Computed values

At the r2SCAN+rVV10 level, terbium-doped tetragonal ZrO2 (space group P42/nmc) with Tb on 18.8% of its cation sites and compensating vacancies on 4.69% of its O sites (zero external stress, random alloy modelled by one Zr26Tb6O61 SQS) (remark: this method missed its lab check; the polar phase is strongly distorted; a more distorted form of the stress-free polar phase is lower; nearer to cubic than to tetragonal) shows an energy relative to the polar Pca21 phase of -74.3 meV per formula unit.
According to PBEsol on HSE06 geometries, a hafnium–vacancy defect pair (HfGe–VO) in quartz-type germanium oxide (charge +1, spin 1/2, about C1 symmetry, nucleus: Hf with 5 O at 1.88 to 2.40 Å, part of the defect, 4.49 Å from the atom with the most spin) (remark: this charge is never the stable one; the isotropic part lacks core polarization) has an isotropic ¹⁷⁷Hf hyperfine coupling a of 1.14 MHz and an axial ¹⁷⁷Hf hyperfine coupling b (A∥ = a + 2b) of 0.04 MHz.